DFT results

With DFT-PBEsol, we obtain for Mg at the Σ3 (111)[1-10] symmetric tilt grain boundary in fcc Al (one solute atom per 0.83 nm²) (remark: the same calculation in r2SCAN missed its lab check) a segregation energy at the preferred site with respect to the substitutional position in bulk Al (negative = exothermic) of -0.03 eV.